When Nᵢ in ceria (CeO₂) in Fm3̄m (in the growth that favours it most, with chemical potentials relative to the elements of -1.03 eV for N) is calculated with r2SCAN with HSE06 band edges (remark: a lower state may be missing; not checked against measurements), the defect formation energy ΔH_D,q (q = -3, E_F = E_V) is 14.58 eV and the E_form (E_F at midgap) is 4.70 eV.
When an O atom (bonded to 2 In, 1 Ga and 1 Zn; to 1 In, 1 Ga and 1 Zn without the defect; 3.17 Å from the defect) at interstitial H (charge -1; as a hydroxyl; nearest metals In at 2.7 Å, In at 2.8 Å, In at 2.9 Å, Ga at 2.9 Å and Zn at 3.1 Å) in amorphous multicomponent oxide with In, Ga and Zn cations in a mole ratio of 3:1:1 is calculated with HSE06 on r2SCAN geometries (remark: such values missed their lab check; a learned potential made the glass; it may ionize in a larger cell; metals trap two of the electrons, and in HSE06 such forms are almost never as stable as charge +1; includes a lasting rearrangement of the glass; the sign means little, as η is near 1), the ¹⁷O C_Q is -3.87 MHz.
When a Ga atom (bonded to 5 O at 1.89 to 2.04 Å) in amorphous multicomponent oxide with In, Ga and Zn cations in a mole ratio of 1:4:1 (defect-free, quenched sample 2) is calculated with LAK on r2SCAN geometries (remark: such values missed their lab check; a learned potential made the glass), the ⁷¹Ga quadrupole coupling constant (C_Q) is -10.5 MHz.
We ran PBEsol ΔSCF on r2SCAN geometries on Mg on Si's site next to S on O's site in alpha-quartz SiO2 in P3221 (charge -2, atom: Mg with 3 O at 1.86 to 1.89 Å and 1 S at 2.37 Å, part of the defect) (remark: such values missed their lab check, which had only other elements; the frozen core may make Mg's shifts 10 to 20% too large) and found that its Mg 2p core-level binding energy shift relative to substitutional Mg on the Si site in charge state -2 is 0.29 eV.
We ran transition-state theory with Eckart tunneling on r2SCAN-D4//ωB97X-D3(BJ) on the gas-phase silylation SiHCl3 + SiH4 → SiH3SiCl3 + H2 (remark: not checked against measurements) and found that its common logarithm of the high-pressure limiting rate coefficient in cm³ molecule⁻¹ s⁻¹ at 100 °C is -49.7, its common logarithm of the high-pressure limiting rate coefficient in cm³ molecule⁻¹ s⁻¹ at 200 °C is -42.1, its common logarithm of the high-pressure limiting rate coefficient in cm³ molecule⁻¹ s⁻¹ at 300 °C is -37.1 and its common logarithm of the high-pressure limiting rate coefficient in cm³ molecule⁻¹ s⁻¹ at 400 °C is -33.5.
When the aqueous [CuBr(H₂O)₄]⁺ ion (square pyramidal, doublet) is calculated with B3LYP-D4/C-PCM with no outer waters, the distance from the most positive H to its bonded O atom is 0.974 Å, the zero-point energy correction is 260.3 kJ mol⁻¹ and the co-ordination number of the copper centre is 5.
We ran r2SCAN+rVV10 on the reaction Si-Si + HF → Si-F + H-Si of one molecule with one Si-Si bond in hydrogenated amorphous silicon, with 10% H (modelled as H12Si108) (at one 2.43 Å bond picked for a low product, with the attacked Si bonded to 4 Si, and the leaving Si to 4 Si at angles of 62°, 91° and 119° to the bond) (remark: barely checked against measurements; a learned potential made the glass; other bonds change too; probably about 0.2 eV too low, to judge by coupled cluster on molecules; the highest of 2 saddles) and found that its E_act with respect to the molecule's most favorable state next to the bond is 0.29 eV.
We ran HSE06 on r2SCAN geometries on a Zn atom (bonded to 4 O; 3.65 Å from the defect) at an O vacancy (charge +2; the missing O was bonded to 3 In; nearest metals In at 2.1 Å, In at 2.3 Å, In at 2.9 Å, Zn at 2.9 Å and Zn at 3.1 Å) in amorphous In-Zn-O with In:Zn = 1:5 (remark: such values missed their lab check; a learned potential made the glass; includes a lasting rearrangement of the glass; the sign means little, as η is near 1) and found that its ⁶⁷Zn quadrupolar coupling constant C_Q is 22.9 MHz.